First-principles data

Ca₂Pd₃As₅ (space group Ibam) by r²SCAN -> states at the Fermi level 0.40 per eV per atom
bismuth oxysulfide (space group C2/c) by r²SCAN -> electron mass (at 18° from a) 0.21 m_e, electron mass (at 18° from the normal to the ab plane) 1.7 m_e, electron mass (along b) 3.1 m_e
ZrIrGa (space group Pnma) by r²SCAN -> electrons per atom (filled shells, Ga 4p) 2.3, band centre from the Fermi level (filled shells, Ga 4p) -3.54 eV
LiZrIrSn (space group F-43m) by r²SCAN -> nearest neighbours (Li–Sn) 2.80 Å, nearest neighbours (Li–Zr) 2.80 Å, nearest neighbours (Zr–Ir) 2.80 Å